We ran LAK on r2SCAN geometries on a Zn atom (bonded to 4 O; 2.76 Å from the defect) at interstitial H (charge -1; as H on metal; nearest metals In at 1.8 Å, In at 2.2 Å, Zn at 2.8 Å, In at 3.2 Å and Ga at 3.4 Å) in amorphous mixed oxide of indium, gallium and zinc in the atomic proportions 3:2:1 (remark: such values missed their lab check; a learned potential made the glass; usually not the lowest form at this charge) and found that its quadrupole coupling C_Q of ⁶⁷Zn is -24.4 MHz.
We ran r2SCAN+rVV10 on the reaction Fe* + F* + Al(CH3)3(g) → Fe(CH3)* + AlF(CH3)2(g) at a top Fe atom (originally bonded to 5 F) on (01-12) FeF3 at the fivefold site (1.33 nm² cell) (remark: not checked against measurements; its electronic state is in doubt) and found that its reaction energy of the ligand's uptake is -0.69 eV.
We ran r2SCAN on an O atom (neighbours Ga at 1.89 Å (which has 5 O), Ga at 1.93 Å (5 O), Zn at 1.95 Å (4 O), Zn at 2.38 Å (4 O); 3.98 Å from the defect) at an O vacancy holding two H (charge 0; as two H on metals; the missing O was bonded to 2 Ga and 1 Zn; nearest metals Zn at 1.7 Å, Ga at 2.3 Å, Ga at 2.3 Å, Zn at 3.4 Å and Ga at 3.4 Å) in amorphous Ga-Zn oxide (Ga:Zn = 1:2) (remark: such values missed their lab check; a learned potential made the glass) and found that its quadrupole coupling C_Q of ¹⁷O is 3.75 MHz and its field-gradient asymmetry η is 0.45.
When a Zn vacancy (V_Zn) in zinc-blende ZnSe (#216) (net spin 0 μB at charge 0 and 1 μB at charge -1, in a metastable form at charge -1) is calculated with DD-r2SCAN, the mass-weighted displacement ΔQ between the charge states (0/-1) is 13.16 amu^½ Å and the largest displacement of an atom between the charge states (0/-1) is 0.88 Å.
We ran rev-vdW-DF2 on an ordered monolayer of the carboxylic acid C12H24O2 (R-COOH → RCOO* + H*, R = undecyl, H* on a surface anion) on bare rutile TiO2(110) (5.23 molecules per nm², 2 per cell) (remark: this kind of calculation missed its lab check; sensitive to the slab's thickness; such changes were mostly too negative; not every molecule is bonded to the surface; protons moved, so the layer isn't quite the equation's product) and found that its change in work function on coating (the step in the vacuum level, with no band bending) is -2.05 eV.
When a 5-atom Mn cluster on hydroxylated monoclinic HfO2(-111), with 2.3 terminal OH and 2.3 bridging OH per nm² (unreacted with the surface) is calculated with r2SCAN+rVV10 (remark: this method missed its lab check; rests on an intact structure that is metastable against reacting with the surface), the energy of the heaped or upright form less the flat-lying form is -0.24 eV.
We ran HSE06 on a Si dangling bond (backed by two O and one Si) with added S near the interface of SiO2 on Si(001) (model 2) (0.9 Å into the amorphous SiO2 from interface 1) (remark: one site in one model; the passivant also bonds to other atoms; its rebonding leaves an atom further out short of a bond; this method missed its lab check) and found that its isotropic Si-29 hyperfine coupling of the atom with the most spin (charge state 0) is -199.0 MHz.
When [MoO3(C6H5O3)(OH)]2- in aqueous media (octahedral, singlet, ligand bound by 1 carbonyl O and 1 phenolic O; ligand, in any protonation state: maltolate) is calculated with ωB97M-V/SMD//B3LYP-D4 with 12 explicit outer waters, the total intrinsic atomic orbital charge on the outer waters is -0.57 e.
When Al substituting for Co at the coincidence interface of Si-terminated CoSi2(111) with bcc Ta(110) (one solute atom per 1.22 nm², matched at 5:8 surface cells, rotated by 24.7°, Ta strained by 0.5% and -1.5%) is calculated with PBEsol (remark: the same calculation in r2SCAN missed its lab check; an idealized interface, with no sites tried inside the Ta; the conductor would break within itself first), the Rice-Wang change in the work of separation per solute atom (negative if embrittling) (solute on the Ta fracture surface) is 0.06 eV.
We ran r2SCAN+rVV10 on the etch step (*N)3SiF + HF(g) + HF(g) → (*N)2SiF2 + *NH + HF(g) (HF breaking the Si-N back bond, with a second HF as the proton's relay) on amorphous Si3N4 with 4.3 NH2 and 4.3 NH per nm² (at the Si that starts bonded to F at 1.60, N at 1.73, N at 1.76 and N at 1.78 Å, whose 1.78 Å bond breaks, 1.16 nm² cell) (remark: one patch of a glass that a learned potential made; one site of one small amorphous model; the surface is metastable, as it has a lower form) and found that its zero-point correction to the transition-state energy (relative to the separated reactants) is 0.13 eV.
When a pair made of a C atom occupying an Al lattice site and a Si atom occupying an Al lattice site (C_Al–Si_Al) in sapphire (aluminum(III) oxide) (charge +1, C3 symmetry, local vibrational mode: the only one, 2-fold degenerate) is calculated with RPBE at r2SCAN's lattice (remark: its lab check passed, but had no case like this), the harmonic wavenumber is 1091 cm-1.
We ran PBEsol on HSE06 geometries on a Pd atom occupying a Zr lattice site (Pd_Zr) in baddeleyite (zirconium(IV) oxide) (charge -1, spin 1/2, about C1 symmetry, nucleus: O with 1 Pd at 1.97 Å and 2 Zr at 2.03 to 2.13 Å, 1.97 Å from the atom with the most spin) and found that its isotropic ¹⁷O hyperfine coupling a is -11.4 MHz, its axial ¹⁷O hyperfine coupling b (A∥ = a + 2b) is -3.88 MHz, its quadrupole coupling eQVzz/h of ¹⁷O is -5.63 MHz and its net spin on the atom (in its Voronoi cell) is 0.022 electrons.